DFT results

monoclinic Ba2Cu2Te2S in C2/m by r²SCAN+rVV10 => root mean square displacement (RMSD) of Te along the crystallographic a axis at 298 K 0.101 Å, rms displacement of Te along the b axis at 298 K 0.116 Å, rms vibrational amplitude of tellurium in the c direction at 298 K 0.114 Å, root mean square displacement (RMSD) of S along the crystallographic a axis at 298 K 0.106 Å, rms displacement of S along the b axis at 298 K 0.105 Å, rms vibrational amplitude of sulfur in the c direction at 298 K 0.108 Å
rock-salt yttrium monosulphide by r²SCAN => formation energy -2.26 eV per atom